Simulation summary

According to r2SCAN+rVV10, hexagonal ordered KBa$_{0.5}$Sr$_{0.5}$Sb (P-6m2) has an average volume per atom of 36.5 A^3/atom. Experiment gives ZnPo (F-43m) a density of 7.2 g/cm³ (sphalerite). According to HSEsol, cubic ZnPo (F-43m) has a computed minimum direct band gap of 0.45 eV, a density of 7.36 g cm⁻³ and a decomposition energy ΔE$_{d}$ (compound minus competing phases) of -320 meV atom⁻¹. At the DFT (r2SCAN) level, orthorhombic CeCrB$_{4}$ (Cmmm) shows an average volume per atom of 10.3 A^3/atom. According to DFT (r2SCAN), BeAl2TiO6 (P-1) has a net magnetization of 0.00 μB/atom. According to DFT (r2SCAN), monoclinic LaBiReO$_{5}$ (C2/m) (no spin) has a density of 8.59 g cm⁻³ and a crystal binding energy relative to isolated atoms of 5.72 eV/atom. At the r2SCAN+U level, beta-VO(PO$_{4}$) shows a density of 3.23 g cm⁻³ and a decomposition energy ΔE$_{d}$ (compound minus competing phases) of -64 meV atom⁻¹. According to DFT (r2SCAN), BaPb2WO6 (P21/m) has a formation energy of -2.14 eV/atom. At the r2SCAN+U level, cubic Rb$_{2}$MnPdF$_{6}$ (Fm-3m) shows a maximum magnetic moment on an individual atom of 4.27 μ_B and a magnetization of 0.52 T. According to DFT (r2SCAN), rhombohedral PbOs$_{2}$O$_{6}$ (R32) has a net magnetization of 0.00 μB/atom. According to DFT (r2SCAN), triclinic Rb$_{2}$Ir$_{2}$F$_{13}$ (P-1) has a density of 4.72 g cm⁻³, a decomposition energy ΔE$_{d}$ (compound minus competing phases) of 15 meV atom⁻¹, a crystal binding energy relative to isolated atoms of 3.61 eV/atom and an electronic DOS g(E$_{F}$) of 0.52 per eV per atom. According to r2SCAN+D3, tetragonal La$_{3}$EuO$_{4}$Cl$_{4}$ (P4mm) has a density of 5.67 g cm⁻³ and a decomposition energy ΔE$_{d}$ (compound minus competing phases) of 6 meV atom⁻¹. At the DFT (r2SCAN) level, Sr2SbBr (R-3m) shows a computed minimum direct band gap of 1.40 eV.